Calculated properties

HISS run on Cu2CdSnSeTe3 [Cm], -3% uniaxial strain along [010] finished: E(ε) − E(0) = 5.347 meV atom⁻¹, axial stress under uniaxial loading (tensile positive) = -1.993 GPa
PET-OMAD-S (machine-learned potential) run on monoclinic ordered CdSe0.25Te0.75 [Pm, No. 6], (001) plane strained biaxially by -1.5% finished: E(ε) − E(0) = 2.702 meV atom⁻¹, average in-plane stress (σ_xx + σ_yy)/2 (tensile > 0) = -0.892 GPa